First-principles data

1. Ru in place of one Ti atom 2.2 Å below the TiN(100) surface: rev-vdW-DF2 height h of Ru above the top atoms of the bare surface -2.04 Å, off-site displacement of Ru 0.16 Å, distance between Ru and the closest N atom 2.13 Å, distance between Ru and the closest Ti atom 2.82 Å, Bader net atomic charge Q(Ru) 0.81 e, max. host atom displacement 0.20 Å